PET-OMat-S (machine-learned potential) predicts that Hg2Zn3S2Te3 (R3m) (-0.5% biaxial strain in the (10-10) plane) has a frequency of the lowest Γ-point optical mode (negative values denote imaginary frequencies) of 16.28 cm⁻¹.

r2SCAN gives AgPtW (#129) a frequency of the lowest Γ-point optical mode (negative values denote imaginary frequencies) of 39.91 cm⁻¹.

HSE06 predicts that Mo$_2$InTlO$_8$ (#164) has a frequency of the lowest Γ-point optical mode (negative values denote imaginary frequencies) of 20.24 cm⁻¹.

PBEsol gives Ga$_4$Pt$_2$ZrHf (#38) a frequency of the lowest Γ-point optical mode (negative values denote imaginary frequencies) of 77.10 cm⁻¹.

r2SCAN gives NiAs-type CuSn (ε$_{biax}$ = +1% in the (0001) plane) a frequency of the lowest Γ-point optical mode (negative values denote imaginary frequencies) of 106.1 cm⁻¹.

SevenNet-l3i5 (machine-learned potential) gives GaPtSr (#194) a frequency of the lowest Γ-point optical mode (negative values denote imaginary frequencies) of 41.94 cm⁻¹.

PBEsol predicts that SrIrNiP2 (I-4m2) has a frequency of the lowest Γ-point optical mode (negative values denote imaginary frequencies) of 95.72 cm⁻¹.

PET-OMat-S (machine-learned potential) predicts that Mo2Co2PtNi (P4/mmm) (on the lattice of Fe2Co2PtNi) has a frequency of the lowest Γ-point optical mode (negative values denote imaginary frequencies) of 61.73 cm⁻¹.

r2SCAN gives CsRbTe2 (Pmc21) a frequency of the lowest Γ-point optical mode (negative values denote imaginary frequencies) of 25.99 cm⁻¹, a mean electronic dielectric constant ε$_∞$ of 4.935 and a direction-averaged n(0) of 2.221.

SevenNet-l3i5 (machine-learned potential) predicts that Al$_2$ZnPtCa (#107) has a frequency of the lowest Γ-point optical mode (negative values denote imaginary frequencies) of 80.81 cm⁻¹.

PBEsol predicts that Nb5Al3 (Cmmm) has a frequency of the lowest Γ-point optical mode (negative values denote imaginary frequencies) of 147.7 cm⁻¹.

r2SCAN gives HgZn$_2$CdSeTe$_3$ (#8) (ε$_{biax}$ = +1% in the (001) plane) a frequency of the lowest Γ-point optical mode (negative values denote imaginary frequencies) of 23.54 cm⁻¹.

MACE-MPA-0 (machine-learned potential) gives SrCuAgSiSSe3 (P1) (on the lattice of SrCuAgGeSSe3) a frequency of the lowest Γ-point optical mode (negative values denote imaginary frequencies) of 23.99 cm⁻¹.

PBEsol predicts that alpha-Al$_4$SiC$_4$ (+2% axial strain in the [1$\bar{1}$00] direction) has a frequency of the lowest Γ-point optical mode (negative values denote imaginary frequencies) of 80.49 cm⁻¹.

r2SCAN gives Ir$_8$Mn (#139) a frequency of the lowest Γ-point optical mode (negative values denote imaginary frequencies) of 120.8 cm⁻¹.

r2SCAN gives NiCoB$_2$ (#38) a frequency of the lowest Γ-point optical mode (negative values denote imaginary frequencies) of 238.7 cm⁻¹.

PBEsol predicts that Ag2CdSiS4 (Pmn21) (+0.8% biaxial strain in the (010) plane) has a frequency of the lowest Γ-point optical mode (negative values denote imaginary frequencies) of 33.82 cm⁻¹.

PET-MAD-S 1.6+D3(BJ) (machine-learned potential) predicts that GeSiCSn (Cc) (at 2.5 GPa) has a frequency of the lowest Γ-point optical mode (negative values denote imaginary frequencies) of 105.8 cm⁻¹.

SevenNet-0 (machine-learned potential) predicts that In3GaS4Te2 (Cm) has a frequency of the lowest Γ-point optical mode (negative values denote imaginary frequencies) of 15.01 cm⁻¹.

PET-OMAD-S (machine-learned potential) predicts that InB$_3$N$_3$As (#160) has a frequency of the lowest Γ-point optical mode (negative values denote imaginary frequencies) of 67.28 cm⁻¹.

SevenNet-0 (machine-learned potential) predicts that AgAuCl$_6$ (#149) has a frequency of the lowest Γ-point optical mode (negative values denote imaginary frequencies) of 25.83 cm⁻¹.

PBEsol predicts that BiYNa$_2$Te$_4$ (#10) (ε$_{biax}$ = -2% in the (100) plane) has a frequency of the lowest Γ-point optical mode (negative values denote imaginary frequencies) of 33.61 cm⁻¹, a mean electronic dielectric constant ε$_∞$ of 10.32 and a direction-averaged n(0) of 3.212.

r2SCAN predicts that Al$_4$Ir$_5$Ge (#123) (+2% axial strain in the [110] direction) has a frequency of the lowest Γ-point optical mode (negative values denote imaginary frequencies) of 16.18 cm⁻¹.

rVV10 predicts that Al$_2$S$_3$ (#12) (at the lattice parameters of Ga$_2$S$_3$) has a frequency of the lowest Γ-point optical mode (negative values denote imaginary frequencies) of 70.04 cm⁻¹.